DFT results

| Crystal | Case | Functional | Remark | Shortest distance from the molecule's N to the surface's Mo [Å] | Elongation of the molecule's most stretched Si-N bond on adsorption [%] | Net Bader charge of the adsorbed molecule [e] |
|---|---|---|---|---|---|---|
| Mo (110), bare | (dimethylamino)dimethyl(octyl)silane adsorbed, cell footprint 1.54 nm² | r2SCAN+rVV10 | crowded by its periodic images | 2.42 | 5 | -0.24 |